{"compound": "amorphous SiO2/largely crystalline HfO2 with an oxide layer of 75% Pb and 25% Sm", "method": "r²SCAN with HSE06's opening", "remark": "a learned potential made the glass; 4f levels left out", "theoretical Eg(slab) [eV]": 4.024}
{"compound": "Mo(110) bonded to ZnTiO3(0001)", "method": "r²SCAN+rVV10", "remark": "this method failed a lab check: a work of adhesion's change between two substrates", "W_sep [J m-2]": 1.60, "adhesion work (no more than twice the surface energy of the metal) [J m-2]": 1.60, "Young–Dupré contact angle [degrees]": 122}
{"compound": "Fe2B(101)/NaBr(100) interface", "method": "r²SCAN+rVV10 with HSE06 band edges", "remark": "this method failed a lab check: a barrier's change between two metals on one substrate", "n-type Schottky barrier height [eV]": 1.68, "p-type Schottky barrier height [eV]": 3.66}
{"compound": "Re3Pb electrode on a-HfO2", "method": "r²SCAN with HSE06 band edges", "remark": "a learned potential made the glass; doubtful", "p-type Schottky barrier height [eV]": 3.392}